Calculated properties

Calculations on Pt₄S₅Te₃ (space group #6) with r2SCAN+D3(BJ) (remark: doubtful) yield a c of 10.36 angstrom.
With SevenNet-l3i5 (machine-learned potential), we obtain for Sr2ScNbO6 (space group Fm-3m) a volume per atom of 13.7 Å^3/atom.
Calculations on GaCr₆Ge (space group #200) with LDA yield an electronic DOS in a window of about ±0.2 eV centered on the Fermi energy of 0.768 states/eV per atom.
Calculations on C7H5BrSe2 (space group P21) with rVV10 yield a calculated band gap Eg of 0.92 eV.
Calculations on MoSSe (space group #8) with r2SCAN+D3(BJ) yield a lattice parameter a of 12.84 angstrom, a length of lattice vector b of 3.238 angstrom, a c of 9.767 angstrom, a ρ_calc of 5.969 g/cm³, an average distance from each atom to its closest neighbor of 2.439 angstrom and a β (conventional cell) of 121.7 deg.
Calculations on Ga₂Ti₆C (space group #123) with PET-OMat-S (machine-learned potential) yield an elastic tensor component C44 of 74.83 GPa, a polycrystalline Poisson's ratio ν (Hill average) of 0.276, a polycrystalline longitudinal elastic wave velocity vl of 6.386 km/s, a S-wave velocity of the polycrystalline material of 3.555 km/s and an elastic-constant Debye temperature TD of 475.2 K.
With HSE06, we obtain for ZnMn₂W (space group #123) (remark: doubtful) a minimum optical phonon frequency ω_min at the Γ point (imaginary modes negative) of 133.2 cm^-1.
With vdW-DF, we obtain for Pd₂GeSi (space group #4) (at the lattice parameters of Ni₂GeSi) (remark: doubtful: it relaxed to a cell whose proportions differ from the given one's by over 8%) an electronic DOS in a window of about ±0.2 eV centered on the Fermi energy of 0.304 states/eV per atom.
With PBEsol, we obtain for SnHf₂O (space group #43) an electronic DOS in a window of about ±0.2 eV centered on the Fermi energy of 0.277 states/eV per atom.
Calculations on Ir4CuZnGa2 (space group P4/mmm) with rMS-RPBEl yield an electronic DOS in a window of about ±0.2 eV centered on the Fermi energy of 0.617 states/eV per atom.
Calculations on HfRu3C (space group Pm-3m) (-1.6% biaxial strain in the (110) plane) with r2SCAN yield a calculated band gap Eg of 0.00 eV.
Calculations on Nb₁₂Li₇N₂₄ (space group #2) with PBEsol yield a volume per atom of 11.8 Å^3/atom.
Calculations on C₆H₅N₃OS (space group #4) (under 2 GPa) with rVV10 yield a calculated band gap Eg of 2.37 eV.
Calculations on CuLaGe (space group #187) (ε_biax = -0.75% in the (0001) plane) with r2SCAN (remark: without LO-TO splitting) yield a highest Γ-point phonon frequency of 221 cm^-1.
Calculations on Al₃In₄P₆Sb (space group #160) with r2SCAN+rVV10 yield a hole effective mass (harmonic mean over directions) of 0.297 m_e.
With PET-MAD-S 1.6 (machine-learned potential), we obtain for HfAg₂Ba₂S₅ (space group #12) a volume per atom of 24.0 Å^3/atom.